Relaxed structures from a DFT study of these cases:
- an O vacancy with added H near the interface of SiO2 on Si0.75Ge0.25(001) strained to Si
- an O vacancy near the interface of SiO2 on Si0.75Ge0.25(001) strained to Si

They can include metastable forms and reference structures, such as a clean host or a free molecule. Learned potentials proposed many of the starting structures, and made any amorphous part.

A periodic cell (Ge20H7O68Si113, charge -1), relaxed in r2SCAN:
208
Lattice="10.8886 0 0 0 10.8886 0 0.5327 0.1803 30.2467" pbc="T T T"
O 2.805 8.198 0.149
O 8.324 2.705 0.249
Si 4.384 4.11 0.645
Si 1.654 7.101 0.606
Si 3.925 9.32 0.632
Si 1.264 1.28 0.721
Si 9.131 9.093 0.737
Si 7.24 1.569 0.77
Si 7.438 7.37 0.754
Si 9.438 3.77 0.853
Si 2.793 5.408 1.849
Si 5.565 8.195 1.938
Si 2.807 0.032 1.972
Si 8.304 5.516 1.964
Si 0.079 8.194 1.966
Si 5.664 2.762 2.056
Si 8.275 10.838 2.087
Si 10.92 2.596 2.196
Si 4.197 1.394 3.327
Si 1.483 4.066 3.323
Si 4.181 6.767 3.254
Si 1.45 9.544 3.344
Si 6.981 4.143 3.397
Si 9.68 6.796 3.374
Si 6.834 9.542 3.403
Si 9.591 1.259 3.522
Si 2.854 2.749 4.708
Ge 5.504 5.433 4.735
Si 2.845 8.157 4.653
Si 8.272 8.174 4.707
Si 8.284 2.736 4.778
Ge 0.115 5.4 4.762
Ge 0.1 10.803 4.844
Ge 5.487 10.896 4.788
Ge 1.495 1.384 6.143
Ge 1.508 6.822 6.132
Ge 6.904 6.829 6.132
Si 4.128 9.485 6.136
Ge 6.907 1.391 6.182
Si 9.633 4.043 6.173
Si 4.168 4.06 6.155
Si 9.584 9.458 6.191
Si 10.988 2.709 7.55
Si 2.849 5.433 7.534
Si 8.247 5.405 7.494
Si 10.966 8.132 7.536
Si 5.515 8.181 7.528
Si 2.813 10.856 7.522
Si 5.511 2.729 7.552
Si 8.266 10.86 7.551
Si 4.159 1.338 8.878
Si 9.614 1.349 8.911
Si 1.491 4.053 8.876
Si 6.906 4.063 8.893
Si 4.179 6.815 8.911
Si 9.574 6.767 8.851
Si 1.448 9.501 8.881
Si 6.887 9.512 8.907
Ge 10.926 5.374 10.205
Si 8.242 8.121 10.238
Si 2.858 2.716 10.252
Si 8.253 2.713 10.273
Ge 5.545 5.425 10.297
Si 2.825 8.196 10.264
Ge 10.964 10.837 10.298
Ge 5.492 10.868 10.3
Ge 1.408 6.791 11.566
Si 9.546 9.451 11.641
Ge 1.518 1.351 11.667
Ge 6.863 1.397 11.718
Si 4.174 4.049 11.677
Si 9.619 4.028 11.662
Ge 6.936 6.795 11.749
Si 4.164 9.489 11.727
Si 2.748 5.408 12.92
Si 10.962 2.66 13.008
Si 10.908 8.1 12.989
Si 8.159 10.756 13.011
Si 8.34 5.385 13.089
Si 5.469 8.091 13.131
Si 2.873 10.904 13.114
Si 5.537 2.801 13.172
Si 9.593 1.199 14.255
Si 1.466 4.026 14.312
Si 1.411 9.454 14.267
Si 4.053 6.663 14.398
Si 7.036 4.088 14.535
Si 9.629 6.787 14.486
Si 6.839 9.456 14.495
Si 4.212 1.413 14.556
Si 2.77 8.184 15.626
Si 10.939 10.739 15.606
Si 8.41 2.587 15.698
Si 3.029 3.038 15.81
Ge 11.097 5.421 15.786
Ge 6.165 5.918 15.831
Si 8.282 8.174 15.857
Ge 5.603 10.935 15.962
Si 4.069 5.054 16.233
O 1.121 0.876 16.319
Si 10.107 3.61 16.937
Si 1.821 6.636 17.07
Si 4.04 9.497 17.066
Si 9.481 9.7 17.106
Si 7.389 1.136 17.226
O 2.388 2.726 17.336
Si 0.898 2.053 17.412
O 3.122 5.703 17.455
Ge 7.199 7.074 17.731
O 8.446 10.853 17.688
H 3.127 10.332 17.906
H 5.86 4.143 18.018
H 9.646 3.982 18.285
O 10.087 8.922 18.432
O 1.23 7.208 18.473
O 7.04 1.991 18.59
Si 5.464 8.462 18.588
O 0.472 1.301 18.792
Si 6.608 3.483 19.091
Si 10.791 7.698 19.235
O 9.829 6.402 19.433
O 5.975 9.835 19.388
O 7.86 4.434 19.549
Si 8.249 6.03 19.632
O 4.8 7.524 19.777
Si 10.963 1.337 20.351
O 5.639 3.31 20.37
O 9.363 1.218 20.662
O 0.37 8.268 20.679
O 4.717 0.863 20.851
O 0.594 2.745 20.918
Si 5.679 10.455 20.853
O 0.761 10.922 21.053
O 3.189 2.946 21.246
O 7.943 6.442 21.191
Si 4.698 2.415 21.318
Si 4.616 7.733 21.368
O 7.076 10.932 21.494
O 1.638 5.064 21.596
Si 11.016 9.545 21.631
O 4.967 9.28 21.731
Si 8.63 0.277 21.77
Si 1.749 3.44 21.791
O 3.094 7.358 21.761
O 9.409 9.745 21.788
O 5.573 6.747 22.215
Si 2.364 6.153 22.543
Si 7.054 6.187 22.512
O 5.282 2.569 22.828
O 7.012 4.61 22.908
O 0.78 9.264 23.079
O 8.763 0.955 23.231
O 1.456 2.967 23.306
O 3.484 5.295 23.343
O 1.355 6.76 23.644
Si 6.208 3.497 23.774
O 7.624 7.026 23.774
H 1.93 3.361 24.045
Si 0.663 8.107 24.196
O 10.019 7.759 24.491
O 7.189 2.528 24.618
Si 8.108 1.198 24.678
O 5.3 4.281 24.866
Si 3.927 5.119 24.874
Si 8.605 7.25 25.029
O 7.235 10.779 25.13
O 2.724 4.248 25.539
O 4.105 6.561 25.568
O 1.352 8.611 25.554
O 9.326 1.465 25.709
O 8.762 5.827 25.801
O 5.495 8.818 25.943
O 8.035 8.398 26.031
H 2.827 10.603 26.082
Si 6.923 9.571 26.173
O 0.753 2.701 26.374
Si 4.585 7.666 26.651
Si 2.161 9.44 26.678
Si 2.021 3.588 26.835
Si 10.155 2.233 26.854
O 9.361 3.601 27.24
Si 8.974 5.178 27.267
O 3.288 8.413 27.274
O 3.106 2.637 27.555
O 5.267 4.181 27.652
O 6.917 10.23 27.655
O 1.612 4.792 27.819
O 5.431 6.856 27.781
O 1.13 9.958 27.815
O 5.351 1.472 27.97
O 10.166 6.027 27.986
O 10.346 1.165 28.064
O 7.597 5.334 28.088
Si 4.549 2.845 28.247
Si 6.016 5.454 28.35
Si 6.134 0.263 28.727
Si 0.581 5.531 28.816
Si 11.019 10.764 28.8
O 9.909 9.739 29.4
O 1.385 6.745 29.511
O 5.086 10.216 29.536
H 7.686 7.323 29.565
O 7.202 0.966 29.701
O 4.391 3.136 29.832
O 10.942 4.448 29.882
H 2.325 2.404 29.978
O 5.747 5.371 29.951
O 0.921 0.364 30.116

A periodic cell (Ge20H7O68Si113, charge -1), relaxed in r2SCAN:
208
Lattice="10.8886 0 0 0 10.8886 0 0.5327 0.1803 30.2467" pbc="T T T"
O 2.81 8.209 0.138
O 8.331 2.716 0.237
Si 4.388 4.13 0.632
Si 1.657 7.114 0.596
Si 3.93 9.332 0.623
Si 1.268 1.302 0.711
Si 9.139 9.112 0.731
Si 7.244 1.581 0.758
Si 9.441 3.786 0.84
Si 7.446 7.387 0.75
Si 2.798 5.423 1.843
Si 5.572 8.211 1.934
Si 2.81 0.045 1.962
Si 5.67 2.78 2.044
Si 8.311 5.53 1.96
Si 0.087 8.209 1.96
Si 8.28 10.854 2.081
Si 10.924 2.615 2.188
Si 4.203 1.409 3.317
Si 1.49 4.08 3.32
Si 4.191 6.781 3.251
Si 1.459 9.557 3.342
Si 6.989 4.155 3.393
Si 9.689 6.811 3.371
Si 6.843 9.556 3.401
Si 9.598 1.275 3.517
Si 2.863 2.763 4.706
Ge 5.516 5.448 4.736
Si 2.857 8.171 4.652
Si 8.282 8.188 4.707
Si 8.294 2.752 4.778
Ge 0.125 5.415 4.761
Ge 0.109 10.819 4.841
Ge 5.495 10.913 4.784
Ge 1.508 1.395 6.146
Ge 1.521 6.834 6.133
Ge 6.922 6.84 6.137
Si 4.142 9.498 6.138
Ge 6.917 1.405 6.181
Si 4.18 4.073 6.154
Si 9.645 4.055 6.176
Si 9.596 9.471 6.192
Si 2.859 5.444 7.537
Si 8.268 5.419 7.505
Si 10.981 8.145 7.538
Si 5.529 8.193 7.531
Si 2.827 10.867 7.528
Si 5.524 2.744 7.553
Si 11.002 2.722 7.555
Si 8.277 10.874 7.552
Si 4.175 1.353 8.881
Si 9.627 1.361 8.916
Si 1.506 4.063 8.888
Si 6.92 4.077 8.898
Si 4.192 6.824 8.914
Si 9.605 6.776 8.867
Si 1.463 9.508 8.889
Si 6.903 9.524 8.912
Ge 10.963 5.39 10.238
Si 8.263 8.133 10.241
Si 2.876 2.727 10.264
Si 8.269 2.73 10.28
Ge 5.557 5.436 10.304
Si 2.841 8.201 10.273
Ge 10.978 10.847 10.303
Ge 5.505 10.881 10.303
Ge 1.469 6.784 11.614
Ge 1.531 1.359 11.673
Ge 6.882 1.405 11.721
Si 9.631 4.043 11.677
Si 4.192 4.061 11.692
Ge 6.946 6.82 11.746
Si 4.176 9.504 11.727
Si 9.57 9.454 11.65
Si 10.982 2.675 13.016
Si 2.82 5.415 13.001
Si 10.935 8.1 13.001
Si 8.181 10.768 13.011
Si 8.345 5.413 13.093
Si 5.475 8.109 13.129
Si 2.879 10.903 13.121
Si 5.551 2.801 13.177
Si 9.615 1.204 14.254
Si 1.485 4.022 14.344
Si 1.439 9.437 14.291
Si 7.062 4.088 14.535
Si 4.167 6.642 14.517
Si 9.645 6.795 14.5
Si 6.845 9.483 14.483
Si 4.216 1.414 14.558
Si 10.95 10.734 15.608
Si 8.436 2.595 15.697
Si 2.799 8.163 15.658
Si 3.016 2.994 15.85
Ge 11.1 5.416 15.809
Si 8.306 8.224 15.836
Ge 6.101 5.768 15.938
Ge 5.603 10.946 15.966
O 1.119 0.884 16.316
Si 3.973 5.012 16.343
Si 10.115 3.603 16.974
Si 1.807 6.634 17.102
Si 3.995 9.555 17.076
Si 9.473 9.748 17.123
Si 7.372 1.182 17.217
Si 0.897 2.03 17.442
O 2.392 2.681 17.384
O 3.058 5.671 17.578
Ge 7.128 7.166 17.639
O 8.43 10.9 17.691
H 3.084 10.411 17.892
H 9.643 3.97 18.324
O 6.988 2.078 18.536
O 1.176 7.25 18.468
O 10.047 8.979 18.47
Si 5.403 8.505 18.578
O 0.494 1.245 18.811
Si 10.739 7.723 19.234
O 7.712 4.557 19.38
O 9.745 6.444 19.376
O 5.973 9.838 19.396
Si 8.151 6.12 19.538
Si 6.986 3.156 19.748
O 4.778 7.535 19.762
O 5.431 3.404 20.182
Si 10.952 1.246 20.358
O 9.355 1.031 20.604
O 11.218 8.221 20.7
O 4.769 0.91 20.812
H 7.657 2.611 20.921
Si 5.65 10.45 20.858
O 0.483 2.676 20.965
O 7.831 6.519 21.099
O 0.776 10.86 21.082
Si 4.62 2.468 21.234
O 3.075 2.872 21.218
Si 4.542 7.75 21.346
O 7.062 10.803 21.549
O 1.57 5.015 21.598
O 3.029 7.313 21.711
O 4.83 9.315 21.693
Si 11.026 9.489 21.674
Si 8.62 0.183 21.786
Si 1.659 3.391 21.799
O 9.424 9.672 21.892
O 5.52 6.824 22.238
Si 2.325 6.108 22.519
Si 7.01 6.256 22.463
O 5.251 2.663 22.722
O 6.984 4.669 22.828
O 0.837 9.21 23.098
O 8.766 0.959 23.195
O 1.407 2.943 23.328
O 3.472 5.27 23.301
Si 6.192 3.544 23.695
O 1.348 6.702 23.656
O 7.63 7.058 23.723
H 1.898 3.352 24.047
Si 0.674 8.057 24.213
O 7.174 2.555 24.511
O 10.021 7.737 24.477
Si 8.096 1.231 24.631
O 5.306 4.308 24.82
Si 3.923 5.131 24.837
Si 8.59 7.267 25
O 7.218 10.823 25.106
O 2.733 4.258 25.522
O 4.098 6.58 25.523
O 1.343 8.545 25.584
O 9.306 1.518 25.665
O 8.715 5.849 25.789
O 5.494 8.836 25.905
O 8.034 8.437 25.982
H 2.795 10.578 26.027
Si 6.916 9.602 26.141
O 0.754 2.721 26.357
Si 4.591 7.676 26.613
Si 2.156 9.423 26.669
Si 10.15 2.254 26.822
Si 2.023 3.605 26.82
O 9.363 3.623 27.216
Si 8.968 5.199 27.25
O 3.307 8.422 27.263
O 3.105 2.655 27.545
O 5.275 4.189 27.63
O 6.911 10.247 27.629
O 5.446 6.86 27.73
O 1.613 4.813 27.8
O 1.136 9.964 27.805
O 10.336 1.164 28.015
O 5.348 1.482 27.958
O 10.171 6.049 27.952
O 7.604 5.341 28.094
Si 4.551 2.858 28.234
Si 6.019 5.465 28.329
Si 6.136 0.275 28.713
Si 0.579 5.551 28.796
Si 11.02 10.784 28.778
O 9.916 9.76 29.392
O 1.384 6.759 29.501
O 5.095 10.225 29.526
H 7.694 7.337 29.561
O 7.208 0.979 29.686
O 4.402 3.153 29.818
O 10.93 4.468 29.858
O 5.732 5.398 29.927
H 2.343 2.437 29.988
O 0.923 0.409 30.08

A periodic cell (Ge20H7O68Si113, charge +1), relaxed in r2SCAN:
208
Lattice="10.8886 0 0 0 10.8886 0 0.5327 0.1803 30.2467" pbc="T T T"
O 2.825 8.201 0.15
O 8.344 2.711 0.245
Si 4.402 4.129 0.624
Si 1.667 7.108 0.592
Si 3.945 9.326 0.622
Si 1.28 1.299 0.707
Si 9.151 9.111 0.731
Si 7.257 1.574 0.753
Si 9.455 3.785 0.831
Si 7.459 7.384 0.752
Si 2.818 5.421 1.848
Si 5.588 8.207 1.939
Si 2.824 0.043 1.959
Si 5.686 2.778 2.039
Si 8.327 5.529 1.959
Si 0.101 8.208 1.958
Si 8.297 10.853 2.085
Si 0.054 2.62 2.184
Si 4.218 1.407 3.311
Si 1.509 4.078 3.321
Si 4.213 6.776 3.259
Si 1.476 9.555 3.338
Si 7.006 4.152 3.39
Si 9.706 6.809 3.368
Si 6.861 9.554 3.403
Si 9.619 1.277 3.514
Si 2.882 2.759 4.705
Ge 5.54 5.441 4.744
Si 2.876 8.172 4.65
Si 8.304 8.187 4.706
Si 8.315 2.754 4.775
Ge 0.143 5.414 4.758
Ge 0.129 10.818 4.838
Ge 5.511 10.912 4.78
Ge 1.528 1.391 6.147
Ge 1.541 6.833 6.127
Ge 6.953 6.837 6.142
Si 4.161 9.499 6.136
Ge 6.935 1.406 6.171
Si 4.197 4.067 6.158
Si 9.667 4.057 6.175
Si 9.617 9.471 6.19
Si 2.874 5.441 7.536
Si 8.307 5.424 7.521
Si 11.01 8.146 7.535
Si 5.55 8.19 7.524
Si 2.849 10.866 7.532
Si 8.296 10.879 7.543
Si 0.133 2.721 7.553
Si 5.548 2.739 7.555
Si 4.195 1.352 8.889
Si 9.643 1.362 8.911
Si 1.523 4.062 8.89
Si 6.946 4.077 8.894
Si 4.209 6.824 8.906
Si 9.657 6.781 8.887
Si 1.484 9.506 8.891
Si 6.924 9.524 8.896
Si 8.3 8.153 10.226
Si 2.89 2.728 10.267
Si 8.292 2.734 10.278
Ge 5.574 5.435 10.292
Ge 11.011 5.389 10.275
Si 2.858 8.188 10.28
Ge 10.996 10.849 10.295
Ge 5.531 10.87 10.301
Ge 1.543 1.359 11.671
Ge 6.905 1.4 11.707
Si 9.645 4.047 11.687
Si 4.226 4.057 11.693
Ge 1.517 6.788 11.679
Ge 6.98 6.819 11.707
Si 4.177 9.509 11.729
Si 9.596 9.466 11.652
Si 11.003 2.679 13.019
Si 10.942 8.104 13.014
Si 8.222 10.805 13.004
Si 2.899 5.401 13.069
Si 8.348 5.426 13.092
Si 5.576 8.174 13.082
Si 2.872 10.895 13.128
Si 5.548 2.775 13.16
Si 9.619 1.252 14.271
Si 1.434 9.438 14.309
Si 1.479 4.048 14.362
Si 4.219 1.395 14.548
Si 7.033 4.082 14.5
Si 4.261 6.78 14.466
Si 9.641 6.804 14.501
Si 6.88 9.537 14.479
Si 10.944 10.758 15.616
Si 8.42 2.628 15.73
Si 2.818 8.177 15.694
Si 2.941 2.914 15.838
Ge 11.068 5.411 15.822
Si 8.309 8.246 15.826
Ge 5.986 5.673 15.998
Ge 5.599 10.95 15.971
O 1.109 0.922 16.315
Si 4.032 4.758 16.65
Si 10.103 3.614 17.023
Si 1.761 6.638 17.093
Si 3.959 9.618 17.105
Si 9.471 9.77 17.134
Si 7.347 1.19 17.226
O 2.371 2.67 17.41
Si 0.865 2.023 17.487
O 3.021 5.648 17.549
Ge 7.018 7.243 17.577
O 8.413 10.912 17.678
H 3.01 10.511 17.825
H 9.656 4 18.373
O 6.932 2.07 18.531
O 1.139 7.239 18.458
O 10.04 8.996 18.464
Si 5.333 8.568 18.618
O 0.444 1.214 18.818
O 7.612 4.576 19.225
Si 10.694 7.718 19.229
O 9.654 6.466 19.27
O 5.973 9.856 19.423
Si 8.071 6.117 19.461
Si 6.949 3.175 19.726
O 4.733 7.551 19.757
O 5.401 3.406 20.172
Si 10.921 1.221 20.386
O 9.324 1.019 20.623
O 11.157 8.18 20.698
O 4.748 0.919 20.806
H 7.7 2.693 20.874
Si 5.628 10.464 20.895
O 0.476 2.654 20.96
O 7.747 6.505 21.007
O 0.745 10.817 21.065
Si 4.597 2.474 21.247
O 3.056 2.883 21.206
Si 4.502 7.752 21.359
O 1.536 5.003 21.617
O 7.036 10.814 21.584
O 2.995 7.294 21.701
O 4.788 9.32 21.69
Si 10.992 9.455 21.683
Si 8.601 0.17 21.82
Si 1.64 3.379 21.815
O 9.391 9.648 21.891
O 5.502 6.833 22.224
Si 6.989 6.25 22.429
Si 2.307 6.091 22.539
O 5.247 2.663 22.717
O 6.966 4.662 22.775
O 0.831 9.18 23.085
O 8.778 0.941 23.218
O 1.398 2.908 23.333
O 3.47 5.257 23.294
Si 6.195 3.549 23.687
O 1.352 6.693 23.685
O 7.657 7.041 23.662
H 1.878 3.312 24.064
Si 0.669 8.05 24.23
O 7.187 2.565 24.488
O 10.014 7.731 24.464
Si 8.092 1.232 24.65
O 5.32 4.324 24.806
Si 3.922 5.125 24.837
Si 8.58 7.258 24.974
O 7.194 10.835 25.108
O 2.742 4.235 25.515
O 4.089 6.577 25.515
O 1.324 8.565 25.591
O 9.298 1.515 25.685
O 8.7 5.847 25.773
O 8.007 8.432 25.936
O 5.472 8.839 25.904
H 2.803 10.578 26.038
Si 6.897 9.6 26.132
O 0.756 2.717 26.36
Si 4.578 7.672 26.613
Si 2.155 9.429 26.678
Si 10.151 2.258 26.833
Si 2.029 3.597 26.822
O 9.364 3.631 27.214
Si 8.968 5.206 27.239
O 3.292 8.41 27.266
O 3.111 2.65 27.553
O 5.285 4.182 27.631
O 6.915 10.233 27.626
O 5.438 6.855 27.725
O 1.623 4.814 27.793
O 1.141 9.974 27.818
O 10.178 6.053 27.937
O 10.338 1.176 28.033
O 5.36 1.476 27.966
O 7.609 5.355 28.091
Si 4.56 2.852 28.234
Si 6.022 5.466 28.322
Si 6.149 0.266 28.711
Si 0.585 5.553 28.782
Si 11.021 10.79 28.785
O 9.919 9.762 29.399
O 1.391 6.753 29.504
O 5.111 10.217 29.533
H 7.703 7.332 29.565
O 7.222 0.964 29.691
O 4.411 3.149 29.823
O 10.934 4.472 29.85
O 5.74 5.4 29.925
H 2.356 2.429 29.98
O 0.917 0.405 30.101

A periodic cell (Ge20H7O68Si113, net moment 1 μB), relaxed in r2SCAN:
208
Lattice="10.8886 0 0 0 10.8886 0 0.5327 0.1803 30.2467" pbc="T T T"
O 2.819 8.191 0.162
O 8.334 2.703 0.253
Si 4.396 4.116 0.638
Si 1.663 7.095 0.606
Si 3.935 9.317 0.64
Si 1.279 1.275 0.716
Si 9.142 9.1 0.74
Si 7.249 1.566 0.767
Si 9.45 3.772 0.84
Si 7.453 7.372 0.758
Si 2.813 5.41 1.859
Si 5.582 8.196 1.945
Si 2.819 0.03 1.979
Si 8.321 5.517 1.965
Si 0.092 8.196 1.965
Si 5.676 2.765 2.052
Si 8.288 10.842 2.094
Si 0.048 2.601 2.187
Si 4.213 1.394 3.327
Si 1.502 4.062 3.327
Si 4.207 6.767 3.267
Si 1.465 9.541 3.349
Si 6.997 4.142 3.396
Si 9.699 6.796 3.376
Si 6.853 9.541 3.411
Si 9.612 1.265 3.521
Si 2.874 2.746 4.715
Si 2.867 8.159 4.658
Si 8.295 8.173 4.713
Si 8.306 2.742 4.779
Ge 0.135 5.4 4.763
Ge 5.533 5.432 4.75
Ge 0.119 10.806 4.847
Ge 5.505 10.898 4.79
Ge 1.533 6.819 6.133
Si 4.152 9.485 6.143
Ge 1.518 1.378 6.154
Ge 6.928 1.395 6.178
Si 9.658 4.043 6.18
Si 4.188 4.06 6.163
Ge 6.945 6.823 6.15
Si 9.607 9.459 6.197
Si 2.862 5.428 7.543
Si 8.3 5.408 7.527
Si 11.001 8.133 7.538
Si 5.54 8.175 7.53
Si 2.841 10.853 7.537
Si 8.286 10.866 7.549
Si 5.542 2.734 7.557
Si 11.009 2.706 7.558
Si 9.632 1.349 8.917
Si 4.183 1.351 8.883
Si 1.505 4.048 8.896
Si 6.941 4.062 8.904
Si 4.2 6.808 8.911
Si 9.65 6.767 8.889
Si 1.475 9.493 8.895
Si 6.912 9.512 8.899
Si 8.289 8.137 10.224
Si 2.877 2.718 10.27
Si 8.285 2.715 10.294
Ge 5.566 5.419 10.296
Ge 10.995 5.374 10.284
Si 2.846 8.173 10.281
Ge 10.987 10.839 10.299
Ge 5.518 10.872 10.286
Si 9.59 9.447 11.647
Ge 1.527 1.353 11.678
Ge 6.886 1.379 11.716
Si 4.214 4.042 11.696
Si 9.629 4.035 11.706
Ge 1.516 6.761 11.68
Ge 6.967 6.812 11.706
Si 4.165 9.518 11.704
Si 11.014 2.689 13.04
Si 10.931 8.074 13.002
Si 5.553 8.189 13.045
Si 8.215 10.78 13.004
Si 2.919 5.405 13.08
Si 8.305 5.399 13.106
Si 2.855 10.879 13.124
Si 5.526 2.751 13.165
Si 9.603 1.249 14.255
Si 1.425 9.405 14.295
Si 1.52 4.042 14.382
Si 4.295 6.81 14.434
Si 6.952 4.093 14.527
Si 9.625 6.777 14.484
Si 6.873 9.498 14.474
Si 4.175 1.384 14.559
Si 10.892 10.696 15.576
Si 8.365 2.618 15.695
Si 2.823 8.15 15.676
Ge 11.073 5.411 15.797
Si 8.258 8.153 15.835
Si 2.968 2.933 15.891
Ge 5.576 10.918 15.945
Ge 5.764 5.618 15.984
O 1.055 0.813 16.329
Si 10.074 3.602 16.94
Si 4.065 4.534 17.114
Si 1.776 6.616 17.085
Si 3.987 9.556 17.109
Si 9.421 9.705 17.09
Si 7.33 1.146 17.188
Si 0.775 1.97 17.429
O 2.276 2.595 17.405
O 2.94 5.619 17.637
Ge 7.004 7.063 17.574
O 8.387 10.866 17.628
H 3.063 10.446 17.868
H 4.465 3.784 18.328
H 9.66 3.991 18.297
O 1.139 7.312 18.406
O 9.996 8.996 18.452
O 6.979 1.967 18.57
Si 5.405 8.513 18.612
O 11.175 1.22 18.776
Si 6.625 3.499 19.029
Si 10.711 7.754 19.21
O 9.716 6.474 19.321
O 6.005 9.838 19.41
O 7.9 4.43 19.494
Si 8.158 6.045 19.513
O 4.791 7.536 19.788
O 5.687 3.364 20.342
Si 10.9 1.319 20.362
O 9.313 1.236 20.725
O 11.185 8.257 20.669
O 4.733 0.918 20.795
O 0.617 2.726 20.841
Si 5.658 10.485 20.862
O 7.771 6.512 21.031
O 0.717 10.909 21.044
O 3.21 3.011 21.155
Si 4.713 2.468 21.271
Si 4.564 7.769 21.381
O 1.6 5.059 21.583
Si 10.977 9.535 21.635
O 7.039 10.926 21.555
Si 1.757 3.434 21.733
O 3.044 7.359 21.735
O 4.871 9.334 21.704
Si 8.596 0.271 21.825
O 9.373 9.738 21.808
O 5.533 6.832 22.267
Si 7.022 6.239 22.448
Si 2.327 6.149 22.531
O 5.275 2.619 22.786
O 6.989 4.661 22.838
O 0.777 9.254 23.059
O 1.496 2.908 23.235
O 8.758 0.934 23.281
O 3.461 5.305 23.322
O 1.324 6.753 23.637
Si 6.206 3.548 23.731
O 7.71 7.046 23.668
H 1.949 3.304 23.986
Si 0.673 8.119 24.2
O 10.036 7.801 24.539
O 7.19 2.58 24.571
Si 8.071 1.228 24.704
O 5.306 4.332 24.828
Si 3.91 5.132 24.855
Si 8.601 7.275 24.994
O 7.16 10.834 25.149
O 2.728 4.227 25.512
O 1.406 8.639 25.523
O 4.062 6.569 25.567
O 9.277 1.484 25.75
O 8.735 5.859 25.784
O 5.449 8.832 25.936
O 7.982 8.422 25.963
H 2.855 10.628 26.128
Si 6.876 9.59 26.16
O 0.745 2.7 26.361
Si 4.556 7.669 26.651
Si 2.17 9.457 26.686
Si 2.016 3.589 26.816
Si 10.145 2.255 26.864
O 9.37 3.637 27.231
Si 8.97 5.212 27.25
O 3.271 8.414 27.3
O 3.1 2.65 27.556
O 5.274 4.18 27.644
O 6.898 10.217 27.658
O 1.6 4.806 27.785
O 5.418 6.856 27.766
O 1.102 9.965 27.796
O 5.346 1.473 27.976
O 10.167 6.058 27.972
O 10.349 1.195 28.082
O 7.597 5.358 28.079
Si 4.547 2.85 28.243
Si 6.014 5.46 28.337
Si 6.131 0.263 28.729
Si 0.58 5.541 28.795
Si 11.016 10.78 28.798
O 9.907 9.758 29.408
O 1.397 6.734 29.515
H 7.698 7.324 29.57
O 5.087 10.223 29.551
O 7.208 0.962 29.702
O 4.395 3.145 29.83
O 10.935 4.452 29.857
O 5.75 5.379 29.942
H 2.346 2.399 29.979
O 0.939 0.359 30.111
